Simulation summary

1. Ir-Ga compound IrGa3 (Imm2): r2SCAN meta-GGA electric field gradient Vzz at Ir 17.5 ×10²¹ V/m², EFG asymmetry (Ir) 0.51, magnitude of e²qQ/h at the Ir site 345 MHz, maximum iridium nuclear quadrupole resonance (NQR) frequency 180 MHz
2. MnRhSbO6 (C2/c): r²SCAN+U calculated electronic band gap 0.00 eV